Computed values

Calculations on substitutional Cd on the Pu site in Br3Pu in Cmcm, #63 (substitution level 1/6) with rVV10 yield a cell parameter a of 4.030 angstrom, a cell length b of 12.72 angstrom, a c lattice constant of 9.238 angstrom, an average distance from the impurity site to the 8 nearest atoms of 3.017 angstrom and a per-atom volume change ΔV/V_0 of -1.356 %.

Calculations on the (001) Cl4Pa surface in I41/amd, #141 (t_film = 7.5 Å) with HISS yield a theoretical VBM–CBM gap of 3.56 eV.

With vdW-DF-cx, we obtain for a (100) film of IrNi4 (about 8 Å thick ({310} on the underlying cubic axes), with Fe for the outermost Ni) an E_vac − E_F of 4.17 eV.

With r2SCAN+D3(BJ)-ATM+SOC, we obtain for the (10-10) As2AuTi6 surface in P-62m, #189 (t_film = 12.1 Å) (remark: doubtful: it includes the strain energy of another functional's geometry) a surface energy σ of 2.21 J/m2.

With r2SCAN+rVV10, we obtain for a neutral Cu vacancy in CoCuScSn in F-43m, #216 (32-atom host supercell) (remark: doubtful: the cells may differ in a second way, such as a distortion that only some of them made, so their differences needn't come from the stated change) a DOS near E_F (about ±0.4 eV) of 0.501 states/eV per atom.

With LDA, we obtain for a (100) film of TiFePt2 (about 8 Å thick ({110} on the underlying tetragonal axes), with Ru for the outermost Fe) a DOS near E_F (about ±0.2 eV) of 0.987 states/eV per atom, a DOS spin polarization near E_F of -21.01 % and a maximum spin magnetic moment on a single atom of 2.405 Bohr magnetons.

With r²SCAN, we obtain for substitutional Pd on the Pt site (site 3 of 3) in CuLa4Pt3 in Pmm2, #25 (substitution level 1/12) a cell parameter a of 3.981 angstrom, a cell length b of 4.509 angstrom, a c lattice constant of 11.31 angstrom, an average distance from the impurity site to the 9 nearest atoms of 3.071 angstrom and a per-atom volume change ΔV/V_0 of 0.131 %.

Calculations on a neutral Sb vacancy in In4PAsSb2 in I-42m (32-atom cell) with PBEsol (remark: doubtful) yield a net spin magnetisation per cell of 0.211 Bohr magnetons and a maximum spin magnetic moment on a single atom of 0.010 Bohr magnetons.

Calculations on the (110) Au2MgMn surface in P4/mmm, #123 (t_film = 4.5 Å) with HSE06 yield an E_vac − E_F of 3.94 eV.

Calculations on Se substituting for P in U2PN2 in P-3m1 (1 in 6) with PBEsol yield a cell parameter a of 3.744 angstrom, a c lattice constant of 6.454 angstrom, an average distance from the impurity site to the 6 nearest atoms of 2.864 angstrom and a per-atom volume change ΔV/V_0 of 0.983 %.

With r²SCAN, we obtain for a neutral Zn vacancy in HfNbZn2 in P4/mmm, #123 (32-atom supercell, elemental reference states) a ΔE_f of 2.40 eV.

With AM05, we obtain for BrPZn2 in I-42d, #122 a theoretical VBM–CBM gap of 1.94 eV.

Calculations on substitutional Sn on the Hf site in cotunnite HfO2 (substitution level 1/8) with r²SCAN yield a cell parameter a of 5.545 angstrom, a cell length b of 3.330 angstrom, a c lattice constant of 6.472 angstrom, an average distance from the impurity site to the 9 nearest atoms of 2.303 angstrom and a per-atom volume change ΔV/V_0 of 0.502 %.

Calculations on Y3AlN4 in Pm-3m with HSE06 yield a harmonic average of the effective mass of holes over crystal directions of 0.257 m₀.

Calculations on the (10-10) AlGa2Pd4Sc surface in R-3m, #166 (t_film = 6.3 Å) with rev-vdW-DF2 (remark: doubtful: it includes the strain energy of another functional's geometry) yield a surface energy σ of 1.49 J/m2.

With HSE06, we obtain for the (010) GaO3V surface in Cmcm, #63 (t_film = 6.0 Å) (remark: not the ground state) an electron affinity χ of 3.12 eV.